DFT results

An O atom (bonded to 1 Ga and 2 Zn; 3.41 Å from the defect) at an O vacancy (charge 0; the missing O was bonded to 3 In and 1 Zn; nearest metals Zn at 1.6 Å, In at 2.0 Å, In at 2.3 Å, In at 2.5 Å and Zn at 3.0 Å) in InGaZnO₄ with an amorphous structure was studied in LAK on r2SCAN geometries (remark: such values missed their lab check; a learned potential made the glass), where its C_Q (e²qQ/h) of ¹⁷O equals 3.36 MHz.